{"formula": "Al2GaP2Sb", "sg": "I-4m2, no. 119", "case": "(100) surface, 10.0 Å thick film", "xc": "WC", "calculated bandgap energy [eV]": 0.39}
{"formula": "B4Nb2Sc", "sg": "Immm, no. 71", "case": "(100) surface, 7.8 Å thick film", "xc": "DFT-PBEsol", "calculated bandgap energy [eV]": 0.00}
{"formula": "LaZn3Si", "sg": "I4mm", "xc": "DFT-HSE06", "calculated bandgap energy [eV]": 0.00}
{"formula": "AgAl15Ni2Ti3", "sg": "Cm, no. 8", "xc": "HSEsol", "calculated bandgap energy [eV]": 0.00}
{"formula": "GePt4Sc2Si", "sg": "Amm2, no. 38", "xc": "DFT-HSE06", "calculated bandgap energy [eV]": 0.00}
{"formula": "Al4Mo2Sc", "sg": "I4/mmm, no. 139", "xc": "DFT (LDA)", "calculated bandgap energy [eV]": 0.00}
{"formula": "IrRhPd", "sg": "P-3m1", "case": "(10-10) surface, 7.0 Å film", "xc": "HSE03", "calculated bandgap energy [eV]": 0.00}
{"formula": "Hg3ZnSe2Te2", "sg": "R3m", "case": "(11-20) surface, 4.4 Å film", "xc": "GAM", "calculated bandgap energy [eV]": 1.46}
{"formula": "La2MgY", "sg": "C2/m, no. 12", "case": "(100) surface, 10.5 Å thick film", "xc": "DFT-r2SCAN", "calculated bandgap energy [eV]": 0.00}
{"formula": "AgTaN2", "sg": "I-42d", "xc": "DFT-r2SCAN", "calculated bandgap energy [eV]": 1.20}
{"formula": "Ca2NiO6W", "sg": "P21/c, no. 14", "case": "(010) surface, 11.0 Å thick film", "xc": "r2SCAN+rVV10", "calculated bandgap energy [eV]": 1.46}
{"formula": "GaPt2SbTi2", "sg": "I-42d, no. 122", "case": "(110) surface, 10.7 Å thick film", "xc": "DFT-PBEsol", "calculated bandgap energy [eV]": 0.00}
{"formula": "CNNbTi", "sg": "C2/m, no. 12", "case": "(110) surface, 7.8 Å thick film", "xc": "r2SCAN+rVV10", "calculated bandgap energy [eV]": 0.00}
{"formula": "BaCu2O2", "sg": "I41/amd, no. 141", "xc": "DFT-PBEsol", "calculated bandgap energy [eV]": 1.33}
{"formula": "Li2SnF6 (lithium hexafluorostannate)", "sg": "P321, no. 150", "xc": "GW (G₀W₀@HSE06)", "calculated bandgap energy [eV]": 10.78}
{"formula": "Fe5NiPd2Pt2", "sg": "P4mm, no. 99", "case": "(110) surface, 3.7 Å thick film", "xc": "DFT-r2SCAN", "calculated bandgap energy [eV]": 0.00}
{"formula": "CdGeN2 (cadmium germanium nitride)", "sg": "Pna21, no. 33", "case": "(010) surface, 10.3 Å thick film", "xc": "DFT-PBEsol", "calculated bandgap energy [eV]": 1.05}
{"formula": "Te6Ti2Zr", "sg": "P-31m, no. 162", "case": "nanosheet, 2-layer slab", "xc": "DFT-HSE06", "calculated bandgap energy [eV]": 0.00}
{"formula": "Mg5Cu", "sg": "P-62m", "case": "(10-10) surface, 9.2 Å film", "xc": "DFT-HSE06", "calculated bandgap energy [eV]": 0.00}
{"formula": "K2CaBr4", "case": "(100) film, about 12 Å thick (on the ordered crystal's own axes)", "xc": "DFT-HSE06", "calculated bandgap energy [eV]": 5.33}
{"formula": "cubic double perovskite Ba2MoO6Y", "xc": "DFT-PBEsol", "calculated bandgap energy [eV]": 0.00}
{"formula": "Mg2Pd3Sn", "sg": "P-3m1, no. 164", "case": "(11-20) surface, 11.3 Å thick film", "xc": "DFT-PBEsol", "calculated bandgap energy [eV]": 0.00}
{"formula": "Sn2SrZn", "sg": "P21/m, no. 11", "xc": "WC", "calculated bandgap energy [eV]": 0.00}
{"formula": "SrAl2TiO6", "sg": "C2/c", "case": "(010) surface, 11.0 Å film", "xc": "DFT-PBEsol", "calculated bandgap energy [eV]": 2.55}